Simulation summary

* In3GaN4 (P-43m): PBEsol (remark: without LO-TO splitting) top optical phonon 597 cm-1